DFT results

According to r²SCAN, tetragonal tantalum trialuminide (I4/mmm, #139) (D0₂₂ lattice under equibiaxial tension in (001), out-of-plane stress relaxed) has a distance between the Ta-Al neighbours that the load stretches most (at 10% biaxial strain) of 2.981 Å, a distance between the Ta-Al neighbours that the load stretches most (at 12% biaxial strain) of 3.036 Å, a distance between the Ta-Al neighbours that the load stretches most (at 14% biaxial strain) of 3.090 Å, a distance between the Ta-Al neighbours that the load stretches most (at 15% biaxial strain) of 3.117 Å and a distance between the Ta-Al neighbours that the load stretches most (at 16% biaxial strain) of 3.144 Å.